{"formula": "interstitial O at the 180° domain wall on (100) in polar orthorhombic (Pca21) HfO2", "case": "tetragonal order reversed, polar layers in registry, q = -2 e, defect site (0, 0, 0.5) referred to the non-polar parent cell, 1 defect / 51 Å² of wall", "xc": "r²SCAN+rVV10", "remark": "not checked against measurements; the interstitial leaves its cage as the wall passes; the defect changes its form as the wall passes; uncorrected for its images' field, which can attract the wall", "size of its energy difference between the two domains [eV]": 0.001}
{"formula": "La substituting for Hf paired with an O vacancy at the 180° domain wall on (110) in polar orthorhombic (Pca2₁) Hf0.5Zr0.5O2", "case": "tetragonal pattern of opposite sign on the two sides, aligned polar layers, cation types alternating layer by layer along c, two-site defect carrying charge +1 at (0, 0, 0) and (0.25, -0.25, -0.25) in the high-symmetry nonpolar cell, 3-coordinate O position, 1 defect per 74 Å² of DW", "xc": "LDA on r²SCAN+rVV10 geometries", "remark": "not checked against measurements; the defect changes its form as the wall passes; uncorrected for its images' field, which can attract the wall", "size of its energy difference between the two domains [eV]": 0.252}